Calculated properties

The (110) surface of Ag2Cd intermetallic (Immm) (9.8 Å thin film) was studied in vdW-DF-cx, where its density of states within about 0.2 eV of the Fermi energy equals 0.348 states/eV per atom.

Within DFT (PBE), the (110) surface of GeMoSi (I4mm) (9.3 Å thin film) is found to have a density of states within about 0.2 eV of the Fermi energy of 0.580 states/eV per atom.

Within DFT (r2SCAN), the (110) surface of CuIn4 intermetallic (Ccce) (10.9 Å thin film) is found to have a density of states within about 0.2 eV of the Fermi energy of 0.363 states/eV per atom.

Within rev-vdW-DF2, the (001) surface of RuIr intermetallic (Pmmn) (19.0 Å thin film) is found to have a density of states within about 0.2 eV of the Fermi energy of 1.201 states/eV per atom.

Within DFT (PBE), the (100) surface of RhCuAl4 intermetallic (I422) (9.0 Å thin film) is found to have a density of states within about 0.2 eV of the Fermi energy of 0.400 states/eV per atom.

Within PBE+D3(BJ), cupric oxide (P42/mmc) is found to have a density of states within about 0.2 eV of the Fermi energy of 0.561 states/eV per atom and a mean Fermi velocity ⟨vF⟩ of 2.937 10⁵ m/s.

A (111) film of Ir2P (about 10 Å thick, with Co for the outermost Ir) was studied in DFT (r2SCAN), where its density of states within about 0.2 eV of the Fermi energy equals 0.583 states/eV per atom, its spin polarization near the Fermi level equals -50.85 % and its largest single-site spin moment (m_max) equals 1.658 μ_B.

A (001) surface slab of protactinium dicarbide (t ≈ 9 Å, outermost C atoms replaced with Ge) was studied in DFT-LDA (remark: doubtful), where its density of states within about 0.2 eV of the Fermi energy equals 0.572 states/eV per atom.

The (111) surface of Mo (Im-3m) (12.8 Å film) was studied in DFT (PBEsol), where its density of states within about 0.2 eV of the Fermi energy equals 0.860 states/eV per atom.

the lanthanum palladium antimonide LaPd2Sb2 (P4/nmm) was studied in rev-vdW-DF2, where its density of states within about 0.2 eV of the Fermi energy equals 0.356 states/eV per atom.

Within DFT (PBEsol), a (110) film of Pt2CdZn (about 8 Å thick, with In for the outermost Cd) is found to have a density of states within about 0.2 eV of the Fermi energy of 0.489 states/eV per atom.

The (110) surface of Ru2GeSi (P4/mmm) (6.3 Å film) was studied in DFT (PBEsol), where its density of states within about 0.2 eV of the Fermi energy equals 0.596 states/eV per atom.